Simulation summary

Crystal & Space group & System & Functional & Result & experiment \\
\hline
PuGeO$_{4}$ & I4$_{1}$/a, No. 88 & - & r²SCAN+rVV10 & ρ 8.96 g/cc; energy relative to the most stable decomposition products 49 meV per atom; cohesive energy 5.91 eV/atom & - \\
MgTiN$_{2}$ & P6$_{3}$/mmc, No. 194 & - & r²SCAN+rVV10 & ρ 4.27 g/cc; cohesive energy 5.51 eV/atom & - \\
Ba$_{2}$O & P$\bar{3}$m1, No. 164 & - & r2SCAN & ρ 4.91 g/cc; energy relative to the most stable decomposition products 171 meV per atom; cohesive energy 3.99 eV/atom; N(E$_{F}$) 0.94 per eV per atom & - \\
Rb$_{3}$LuF$_{6}$ & C2/c, No. 15 & treated as non-magnetic & r²SCAN+rVV10 & ρ 4.81 g/cc; cohesive energy 4.83 eV/atom & - \\
CuInSe2 & P3m1 & - & r²SCAN+rVV10 & ρ 6.35 g/cc; energy relative to the most stable decomposition products 92 meV per atom; cohesive energy 3.49 eV/atom; N(E$_{F}$) 0.06 per eV per atom & CuInSe2 (I-42d): cohesive energy 3.239 eV per atom (heat of atomization); CuInSe2 (chalcopyrite, I-42d): density 5.77 g/cm³ \\
CoPO$_{4}$ (cobalt(III) phosphate) & Cmcm, No. 63 & treated as non-magnetic & r2SCAN & ρ 4.53 g/cc; cohesive energy 5.09 eV/atom & - \\
Zn$_{4}$BeS$_{5}$ & I$\bar{4}$m2, No. 119 & - & r²SCAN+rVV10 & ρ 3.91 g/cc; energy relative to the most stable decomposition products 21 meV per atom; cohesive energy 3.61 eV/atom & - \\
SmWN3 & Pna21 & - & r2SCAN & ρ 10.06 g/cc; energy relative to the most stable decomposition products -62 meV per atom & - \\